Calculated properties

Ca₁₁Te₉Cl₄ in R-3m; HSE06 hybrid DFT; computed VBM–CBM gap: 2.59 eV
Cs₂ThB₆O₁₂ in R-3; HSE06 hybrid DFT; computed VBM–CBM gap: 7.15 eV